r2SCAN predicts that cubic LuAlF$_6$ (Fm-3m) has a magnetic moment per atom of 0.00 μ_B/atom.